Simulation summary

[r2SCAN] Ba2CuHgO4 (space group P4/mmm): mean electron mass = 0.98 m_e
[r2SCAN] La3FeSi3 (space group C2/m): mean Bader basin volume (La) = 24.7 Å³, mean Bader basin volume (Fe) = 16.3 Å³, mean Bader basin volume (Si) = 25.3 Å³
[r2SCAN+rVV10] La4BiAs3 (space group Pmmm): shear modulus = 40.3 GPa, Young's modulus = 100 GPa, Poisson ratio = 0.25, density = 6.59 g/cm³, hydrostatic bulk modulus = 65.9 GPa, universal anisotropy index = 0.96
[r2SCAN] monoclinic Li₂MoO₆Te (space group P2₁/c, #14): elastic constant (C46) = -0.4 GPa
[r2SCAN] monoclinic TaLaCa₂O₆ (space group Pc, #7): electrons per atom (filled shells, O 2p) = 5.0, band centre from the valence band top (filled shells, O 2p) = -1.63 eV
[r2SCAN] monoclinic PtK₂F₈ (space group C2/m, #12): mean Bader basin volume (K) = 19.3 Å³, mean Bader basin volume (Pt) = 11.2 Å³, mean Bader basin volume (F) = 16.5 Å³
[r2SCAN] monoclinic In₂Na₂TeS₆ (space group C2/m, #12): mean electron mass = 0.67 m_e
[r2SCAN] cubic Zn₂Cu₆Ca₃ (space group Im3̄m, #229) (remark: metallic, and in good metals electrons carry most of the heat): bulk over shear modulus = 2.35, longitudinal sound speed = 4.37 km/s, transverse sound speed = 2.28 km/s, mean sound speed = 2.55 km/s, Debye temperature = 293 K, minimum lattice thermal conductivity = 0.74 W/(m K)